At the HSE06 (partly with r2SCAN force constants) + T-matrix level, the point defect Bi(Ge) in diamond-cubic germanium (charge state +1) (remark: not checked against measurements) shows a minimum resonant phonon-scattering frequency, sharp or broad, from the phase shifts δ(ω) of 1.7 THz.
According to r2SCAN + T-matrix, the point defect F(C) in zinc blende silicon carbide (q = +1, with off-site relaxation of the fluorine atom) (remark: not checked against measurements; the defect's scattering is probably a little low; a charged defect's resonance can depend on the cell's size; its structure depends on the supercell's size) has a minimum resonant phonon-scattering frequency, sharp or broad, from the phase shifts δ(ω) of 5.4 THz.
According to PBEsol (partly with r2SCAN force constants) + T-matrix, the point defect As(O) in wurtzite beryllium oxide (electrically neutral, paramagnetic with 1 unpaired e⁻) (remark: not checked against measurements; leaves out scattering by the defect's spin or reorientation; from a small supercell, whose images affect the defect strongly; rough, as an atom is too loosely held to be harmonic) has a minimum resonant phonon-scattering frequency, sharp or broad, from the phase shifts δ(ω) of 1.7 THz.
At the r2SCAN + T-matrix level, the point defect Hf(Si) in β-silicon nitride (uncharged) (remark: not checked against measurements; this method makes the pure crystal's conductivity far too high) shows a minimum resonant phonon-scattering frequency, sharp or broad, from the phase shifts δ(ω) of 3.0 THz.
At the r2SCAN + T-matrix level, the point defect B(O) in c-indium oxide (charge state +5, B relaxed off-center, resembling an interstitial–vacancy pair) (remark: not checked against measurements; the defect's scattering is probably a little low; a charged defect's resonance can depend on the cell's size) shows a minimum resonant phonon-scattering frequency, sharp or broad, from the phase shifts δ(ω) of 2.2 THz.
According to r2SCAN + T-matrix, the point defect N(i) in α-alumina [#167] (charge state +3) (remark: not checked against measurements; the defect's scattering is probably a little low; a charged defect's resonance can depend on the cell's size) has a minimum resonant phonon-scattering frequency, sharp or broad, from the phase shifts δ(ω) of 5.3 THz.
According to HSE06 (partly with r2SCAN force constants) + T-matrix, B on O's site in MgO [Fm-3m] (neutral, 3 unpaired electrons) (remark: not checked against measurements; leaves out scattering by the defect's spin or reorientation) has a minimum resonant phonon-scattering frequency, sharp or broad, from the phase shifts δ(ω) of 9.9 THz.
According to HSE06 (partly with r2SCAN force constants) + T-matrix, the point defect Sb(Zn) in indium gallium zinc oxide (ZnInGaO4) [#160] (ordered host, defect in charge state +3) (remark: not checked against measurements; the defect's scattering is probably a little low; a charged defect's resonance can depend on the cell's size; the real, disordered material conducts heat much less well) has a minimum resonant phonon-scattering frequency, sharp or broad, from the phase shifts δ(ω) of 2.4 THz.
At the HSE06 (partly with r2SCAN force constants) + T-matrix level, the point defect Mg(i) in tetragonal rutile tin dioxide (charge state +2) (remark: not checked against measurements; the defect's scattering is probably a little low; a charged defect's resonance can depend on the cell's size) shows a minimum resonant phonon-scattering frequency, sharp or broad, from the phase shifts δ(ω) of 3.0 THz.
According to r2SCAN + T-matrix, the point defect As(i) in cubic boron phosphide (charge state +1) (remark: not checked against measurements) has a minimum resonant phonon-scattering frequency, sharp or broad, from the phase shifts δ(ω) of 2.8 THz.
According to PBEsol (partly with r2SCAN force constants) + T-matrix, the P vacancy in zinc blende aluminum phosphide (charge state +3) (remark: not checked against measurements; the defect's scattering is probably a little low; a charged defect's resonance can depend on the cell's size; a lower structure may have been missed; this charge state may not be the stable one) has a minimum resonant phonon-scattering frequency, sharp or broad, from the phase shifts δ(ω) of 3.7 THz.
According to r2SCAN + T-matrix, the point defect Al(C) in diamond (carbon) (net charge: +1, number of unpaired electrons: 2) (remark: not checked against measurements; leaves out scattering by the defect's spin or reorientation; rough, as its spin state depends on the k-points; sensitive to a small gap between the defect's levels) has a minimum resonant phonon-scattering frequency, sharp or broad, from the phase shifts δ(ω) of 11 THz.
According to PBEsol (partly with r2SCAN force constants) + T-matrix, the point defect In(Ga) in corundum-type gallium oxide (uncharged) (remark: not checked against measurements) has a minimum resonant phonon-scattering frequency, sharp or broad, from the phase shifts δ(ω) of 3.9 THz.
At the HSE06 (partly with r2SCAN force constants) + T-matrix level, the point defect Rh(Si) in diamond cubic silicon (electrically neutral, paramagnetic with 1 unpaired e⁻) (remark: not checked against measurements; leaves out scattering by the defect's spin or reorientation; rough, as its electronic state depends on the k-points) shows a minimum resonant phonon-scattering frequency, sharp or broad, from the phase shifts δ(ω) of 1.4 THz.
According to HSE06 (partly with r2SCAN force constants) + T-matrix, the B vacancy in c-boron nitride (charge state -3) (remark: not checked against measurements; the defect's scattering is probably a little low; a charged defect's resonance can depend on the cell's size; a lower structure may have been missed; this charge state may not be the stable one) has a minimum resonant phonon-scattering frequency, sharp or broad, from the phase shifts δ(ω) of 19 THz.
At the HSE06 (partly with r2SCAN force constants) + T-matrix level, the point defect Ta(Al) in 2H-aluminum nitride (q = +1, 1 unpaired spin) (remark: not checked against measurements; the defect's scattering is probably a little low; a charged defect's resonance can depend on the cell's size; leaves out scattering by the defect's spin or reorientation; from a small supercell, whose images affect the defect strongly; the force constants are rough) shows a minimum resonant phonon-scattering frequency, sharp or broad, from the phase shifts δ(ω) of 2.4 THz.
At the r2SCAN + T-matrix level, the point defect Y(Ga) in 3C-gallium phosphide (uncharged) (remark: not checked against measurements) shows a minimum resonant phonon-scattering frequency, sharp or broad, from the phase shifts δ(ω) of 1.9 THz.
At the r2SCAN + T-matrix level, the point defect Ru(In) in cubic indium phosphide [#216] (charge state +1) (remark: not checked against measurements; the defect's scattering is probably a little low; a charged defect's resonance can depend on the cell's size) shows a minimum resonant phonon-scattering frequency, sharp or broad, from the phase shifts δ(ω) of 2.4 THz.
At the r2SCAN + T-matrix level, the point defect La(Ga) in wurtzite gallium nitride [#186] (q = +1, 1 unpaired spin) (remark: not checked against measurements; the defect's scattering is probably a little low; a charged defect's resonance can depend on the cell's size; leaves out scattering by the defect's spin or reorientation; rough, as its electronic state depends on the k-points; sensitive to a small gap between the defect's levels) shows a minimum resonant phonon-scattering frequency, sharp or broad, from the phase shifts δ(ω) of 1.6 THz.
According to HSE06 (partly with r2SCAN force constants) + T-matrix, the point defect Cr(B) in c-boron arsenide (net charge: +1, number of unpaired electrons: 2) (remark: not checked against measurements; leaves out scattering by the defect's spin or reorientation; from a small supercell, whose images affect the defect strongly) has a minimum resonant phonon-scattering frequency, sharp or broad, from the phase shifts δ(ω) of 2.7 THz.
According to r2SCAN + T-matrix, the Ge vacancy in zinc blende Ge0.5Si0.5 (ordered host, defect in charge state +2) (remark: not checked against measurements; the real, disordered material conducts heat much less well; a lower structure may have been missed; this charge state may not be the stable one; rough, as an atom is too loosely held to be harmonic; sensitive to a small gap between the defect's levels) has a minimum resonant phonon-scattering frequency, sharp or broad, from the phase shifts δ(ω) of 2.0 THz.
According to HSE06 (partly with r2SCAN force constants) + T-matrix, the point defect Cr(Ga) in zinc blende gallium arsenide [#216] (net charge: -1, number of unpaired electrons: 4) (remark: not checked against measurements; the defect's scattering is probably a little low; a charged defect's resonance can depend on the cell's size; leaves out scattering by the defect's spin or reorientation; rough, as its electronic state depends on the k-points) has a minimum resonant phonon-scattering frequency, sharp or broad, from the phase shifts δ(ω) of 1.2 THz.
At the PBEsol (partly with r2SCAN force constants) + T-matrix level, the Zn vacancy in zinc blende ZnTe (charge state -2) (remark: not checked against measurements; the defect's scattering is probably a little low; a charged defect's resonance can depend on the cell's size; a lower structure may have been missed; this charge state may not be the stable one) shows a minimum resonant phonon-scattering frequency, sharp or broad, from the phase shifts δ(ω) of 2.3 THz.